{"compound": "PdCo2CrN", "space_group": "P4/mmm", "method": "PET-OMat-S (machine-learned potential)", "E_f [eV/atom]": -0.11}
{"compound": "Cr5Nb3", "space_group": "Cmmm", "system": "on the lattice of V3Cr5", "method": "DFT (r2SCAN)", "DOS within ~0.2 eV of EF [states/eV per atom]": 0.596}
{"compound": "PbMgSe2", "space_group": "Amm2", "method": "DFT-LDA", "remark": "doubtful: it includes the strain energy of another functional's geometry", "E_f [eV/atom]": -0.69}
{"compound": "Ag7Ge", "space_group": "Fm-3m", "system": "-0.5% biaxial strain in the (001) plane", "method": "SOGGA", "DOS within ~0.2 eV of EF [states/eV per atom]": 0.270, "strain energy per atom [meV/atom]": 0.215, "average in-plane normal stress (+ tensile, − compressive) [GPa]": -0.442}
{"compound": "Ni6PtPd", "space_group": "P-6m2", "system": "spins ferromagnetic", "method": "DFT (PBEsol)", "DOS within ~0.2 eV of EF [states/eV per atom]": 1.858, "spin polarization P close to the Fermi level [%]": -80.11, "largest single-site spin moment (m_max) [Bohr magnetons]": 0.699}
{"compound": "Sr3PtIn3Sn2", "space_group": "P-62m", "system": "+1% uniaxial strain along [0001]", "method": "DFT (r2SCAN)", "volume [Å³/atom]": 28.0}
{"compound": "trigonal Se", "system": "+3% shear strain between [11-20] and [0001]", "method": "HSE06+BSE", "median optical transition energy [eV]": 3.666}
{"compound": "Al2GaFe5", "space_group": "P4_2/mmc", "method": "TM", "remark": "doubtful: it includes the strain energy of another functional's geometry", "E_f [eV/atom]": -0.19}
{"compound": "AuEuP", "space_group": "I-4m2", "method": "PET-OMat-S (machine-learned potential)", "isotropic shear modulus μ (Hill approximation) [GPa]": 33.23, "Hill-averaged Young's modulus [GPa]": 85.84, "c11 [GPa]": 109.5, "c12 [GPa]": 40.48, "c13 [GPa]": 46.30, "c33 [GPa]": 136.9}
{"compound": "AgCN", "space_group": "R3m", "method": "r2SCAN+rVV10", "me* [m_e]": 0.57}
{"compound": "ZrMo2Se8", "space_group": "P-3m1", "method": "rVV10", "calculated direct gap Eg,dir [eV]": 0.311}
{"compound": "ZnPdSrAs2", "space_group": "I-4m2", "method": "DFT (r2SCAN)", "E_f [eV/atom]": -0.73}
{"compound": "ZnP2", "space_group": "Pna21", "system": "at 20 GPa", "method": "DFT (r2SCAN)", "me* [m_e]": 0.43}
{"compound": "VMoS2Se2", "space_group": "R3m", "method": "r2SCAN+D3(BJ)", "volume [Å³/atom]": 18.9}
{"compound": "ordered Zn0.875Hg0.125Se0.875Te0.125", "space_group": "P3m1", "system": "+2% uniaxial strain along [0001], other dimensions held", "method": "DFT (r2SCAN)", "calculated direct gap Eg,dir [eV]": 0.462}
{"compound": "Pt5Mo3", "space_group": "Pmm2", "method": "AM05", "DOS within ~0.2 eV of EF [states/eV per atom]": 0.887}
{"compound": "Al2RuTi", "space_group": "F-43m", "system": "+0.75% biaxial strain in the (111) plane", "method": "MVS", "remark": "doubtful", "me* [m_e]": 0.49}
{"compound": "InB4N5", "space_group": "Imm2", "method": "GFN1-xTB (tight binding)", "remark": "doubtful: it relaxed to a cell whose proportions differ from the given one's by over 8%", "lowest optical phonon frequency at Γ (imaginary shown as negative) [cm^-1]": -418.0}
{"compound": "V3WS4Te4", "space_group": "P-6m2", "method": "r2SCAN+D3(BJ)", "DOS within ~0.4 eV of EF [states/eV per atom]": 0.351, "spin polarization P close to the Fermi level [%]": -14.49, "largest single-site spin moment (m_max) [Bohr magnetons]": 1.252}
{"compound": "Al2CdMn", "space_group": "I4/mmm", "method": "hybrid DFT (HSE06)", "remark": "not the ground state", "DOS within ~0.2 eV of EF [states/eV per atom]": 0.410, "spin polarization P close to the Fermi level [%]": -25.68, "largest single-site spin moment (m_max) [Bohr magnetons]": 4.322}
{"compound": "SnHgAg2Se3Te", "space_group": "Cm", "method": "DFT (r2SCAN)", "volume [Å³/atom]": 29.5}
{"compound": "TiSi3O8", "space_group": "P2/m", "method": "DFT-LDA", "calculated energy gap [eV]": 1.08}
{"compound": "BaVP2", "space_group": "P4/nmm", "method": "PBEsol+DMFT", "calculated energy gap [eV]": 0.00}
{"compound": "Au2V", "space_group": "Cmcm", "system": "-1% biaxial strain in the (001) plane", "method": "hybrid DFT (HSE06)", "DOS within ~0.4 eV of EF [states/eV per atom]": 0.308, "largest single-site spin moment (m_max) [Bohr magnetons]": 2.375}